{"compound": "ScAl2B3N6", "space_group": "P-6m2", "method": "rVV10", "E_f [eV atom⁻¹]": -0.2}